Calculated properties

| compound | symmetry | theory | calculated band gap [eV] |
|---|---|---|---|
| Bi2PdPtTm2 | P-4m2 | hybrid DFT (HSE06) | 0.00 |
| Sn7C | Pmm2 | DFT (LDA) | 0.00 |